Calculated properties

At the hybrid DFT (HSE06) level, NiCo2Te4 (space group Fd-3m) shows a computed energy gap including spin-orbit interaction of 0.00 eV.